According to r2SCAN, IrNiScTi (F4̄3m, cubic) has a density of states within about 0.4 eV of the Fermi energy of 0.832 states/eV per atom. At the r2SCAN+SOC level, Ti₅WZn₂ (I4/mmm, tetragonal) shows a density of states within about 0.4 eV of the Fermi energy of 1.205 states/eV per atom.